Crystal & Space group & Functional & G [GPa] & Modulus of elasticity [GPa] & ν & Volumetric mass density [g cm⁻³] & Bulk modulus −V(∂P/∂V) [GPa] & A$_{U}$ \\
\hline
ScFe3C & Pm-3m & DFT-r2SCAN & 65.4 & 164 & 0.25 & 6.21 & 110 & 0.62 \\
Sc$_{5}$Sn$_{2}$Sb$_{2}$ & No. 64 & DFT-r2SCAN & 40.0 & 102 & 0.27 & 5.44 & 73.5 & 0.37 \\
Ca2Ir2Al & C2/c & DFT-r2SCAN & 38.1 & 100 & 0.32 & 7.83 & 90.1 & 0.32 \\
Al5 Pd1 Pt1 Sr1 & #44 & DFT-r2SCAN & 50.8 & 127 & 0.25 & 5.74 & 85.4 & 0.12 \\
YScGe$_{2}$ & No. 38 & DFT-r2SCAN & 60.2 & 148 & 0.23 & 5.52 & 90.1 & 0.73 \\
ordered Ta$_{5}$Se$_{0.5}$S$_{1.5}$ & No. 99 & r2SCAN+rVV10 & 58.6 & 149 & 0.27 & 13.5 & 91.1 & 1.6 \\
MgRhZn$_{2}$ & No. 123 & DFT-r2SCAN & 47.2 & 125 & 0.33 & 7.47 & 120 & 1.9 \\
C34H30N2NiO12 & P-1 & r2SCAN+rVV10 & 11.8 & 30.4 & 0.29 & 1.58 & 19.2 & 6.6 \\